First-principles data

HSE06 predicts that O-site N adjacent to H in an interstitial position in hexagonal lanthanum sesquioxide in P-3m1, trigonal (charge +1, spin 1/2, on the O site with 6 La at a mean 2.73 Å, about C1 symmetry, nucleus: N with 1 H at 1.03 Å and 6 La at 2.78 to 2.92 Å, part of the defect and with the most spin) (remark: this charge is never the stable one) has a principal component of A(¹⁴N) with the smallest absolute value of -18.0 MHz, a ¹⁴N A-tensor eigenvalue of intermediate magnitude of -19.4 MHz, an A(¹⁴N) principal value (largest in magnitude) of 94.6 MHz and a core-polarization contribution to the ¹⁴N isotropic hyperfine coupling constant of -37.8 MHz.